DFT results

## HfTaCSn (P3m1)
SevenNet-l3i5 (machine-learned potential) results
volume per atom: 20 A^3/atom

## Al3GaSb2As2 (Fmm2), +0.8% biaxial strain in the (001) plane
LAK results
computed E_g^dir: 1.153 eV